Simulation summary

Formula & Symmetry & Case & Method & Density of states within about 0.4 eV of the Fermi level [states/eV per atom] \\
\hline
monoclinic AsCu$_3$S$_3$Se & Cm, monoclinic & - & DFT-PBEsol & 0.319 \\
tetragonal BaO$_9$W$_7$ & P4/mmm, tetragonal & constrained to the BaNb$_7$O$_9$ lattice & DFT-r2SCAN & 0.578 \\